Calculated properties

We ran r²SCAN+D3(BJ) on the Mg_Ag defect (next to 8 Ag and 4 Ga) in tetragonal ordered Ag3Ga0.5Al0.5 [P4/mmm] (1 of 24 replaced) and found that its DOS near E_F (about ±0.4 eV) is 0.286 states/eV per atom.
We ran HSE06 on the (010) surface of In2GaAl2As5 [Imm2] (6.2 Å film) and found that its computed lowest direct bandgap is 1.293 eV.
We ran PBEsol on the (110) orthorhombic Sc2Cu2Sn surface [Cmmm] (3.9 Å thick layer) and found that its vacuum work function is 3.54 eV.
We ran HSE06 on the Va_C× defect (next to 1 Ge and 3 Sn) in trigonal ordered Sn0.5Ge1.5C [P3m1] (24 atoms per supercell, pure elements as reference) (remark: doubtful: it includes the strain energy of another functional's geometry) and found that its ΔE_f is -0.35 eV.